r2SCAN+rVV10 predicts that AgGeTe$_{3}$ [Cc, #9] has a conduction-band effective mass of 0.61 m0.
r2SCAN meta-GGA gives RhPtCu6 [P4/mmm] a reflectivity for light of wavelength 450 nm of 56 %, a reflectivity for light of wavelength 550 nm of 61 %, a reflectivity for light of wavelength 633 nm of 65 % and a reflectivity for light of wavelength 650 nm of 65 %.
r2SCAN+U predicts that TlAgCu$_{2}$F$_{8}$ [I422, #97] has an abs(m$_{spin}$) on Cu (SOC) of 0.78 μB.
r2SCAN meta-GGA gives Pd$_{8}$Al$_{2}$S [C2/m, #12] a reflectivity for light of wavelength 450 nm of 48 %, a reflectivity for light of wavelength 550 nm of 53 %, a reflectivity for light of wavelength 633 nm of 54 % and a reflectivity for light of wavelength 650 nm of 54 %.
r2SCAN meta-GGA gives CePd2Al3 [P6/mmm] a d ln M/d ln V of 1.30 and a bulk modulus of elasticity of 111 GPa.
r2SCAN meta-GGA gives Ti(CO3)2 [P21/c] an elastic modulus c$_{11}$ of 166 GPa, an elastic modulus c$_{12}$ of 19.7 GPa, an elastic modulus c$_{13}$ of 14.1 GPa, an elastic modulus c$_{22}$ of 144 GPa, an elastic modulus c$_{23}$ of 34.1 GPa and an elastic modulus c$_{33}$ of 28.5 GPa.
r2SCAN meta-GGA predicts that NiCu3 [R-3m] (remark: metallic, and in good metals electrons carry most of the heat) has a B/G of 2.56, a speed of sound (longitudinal) of 5.41 km s⁻¹, a transverse elastic wave velocity v$_{t}$ of 2.74 km s⁻¹, an average acoustic velocity of 3.07 km s⁻¹, a θ$_{Debye}$ of 410 K and a lower limit of lattice thermal conductivity of 1.2 W/(m·K).
r2SCAN meta-GGA predicts that Zr3Pt3Zn2Al [Amm2] has a volume of 18 A^3/atom.